Calculated properties

We ran r2SCAN+rVV10 on an O atom (bonded to Si and Ge of the surface) of reacted RuO4 (split into O2Ru (on Ge and Si), O (on Ge and Si) and O (on Si)) on Si₀.₅Ge₀.₅(100)-(2×1) with the dangling bond of every dimer atom saturated by one Cl (coverage = 0.82/nm2) (remark: one random arrangement of the alloy; other products may be lower) and found that its bond length O-Si (to the surface) is 1.62 Å, its bond length O-Ge (to the surface) is 1.80 Å and its height above the adsorbate-free surface's top heavy atom is -1.4 Å.